Calculated properties

GeBi2Te4, 2D sheet, +1.6% biaxial strain in its plane by r²SCAN (remark: doubtful) -> electron affinity 5.09 eV
La3ScO6 (P3m1, No. 156) by SevenNet-l3i5 (machine-learned potential) -> volume 15.4 Å³ per atom
Cs5Cl3Br2 (Cmmm), +2% uniaxial strain along [010], other dimensions held by PBE0@PBE -> calculated VBM–CBM gap 6.72 eV
Ge7C (Amm2) by PBEsol -> calculated VBM–CBM gap 0.00 eV
IrPt3Ni4Si8 (Pm, No. 6), +1.6% uniaxial strain along [100] by SCAN -> electronic density of states near the Fermi level (within about 0.4 eV) 0.263 states/eV per atom
CoPd3B2 (Fmm2, No. 42), on the lattice of CoNi3B2 by PBE -> magnetic moment 0.05 Bohr magnetons per atom
GaTa (Cmmm, No. 65) by rSCAN -> calculated VBM–CBM gap 0.00 eV
ZrTa2Nb2N5 (I4/mmm, No. 139) by PBEsol (remark: doubtful) -> electronic density of states near the Fermi level (within about 0.2 eV) 0.409 states/eV per atom
Al3GaSb2As2 (Fmm2, No. 42) by RPBE (remark: doubtful) -> electron effective mass 0.06 m0
YSnGe (Cmcm) by PBE -> volume 23.9 Å³ per atom
Y6ScInN8 (P2/m, No. 10) by PET-OMat-S (machine-learned potential) (remark: without LO-TO splitting) -> top zone-centre optical mode 559 1/cm
TaVMoSi6 (P2, No. 3) by MS2 (remark: doubtful: it includes the strain energy of another functional's geometry) -> formation energy -0.32 eV/atom